Computed values

* γ′-GaSe: the Wannier-Mott model (on r2SCAN's masses and permittivity) binding energy of the exciton by the Wannier-Mott model 0.024 eV, radius of the exciton by the Wannier-Mott model 42.9 Å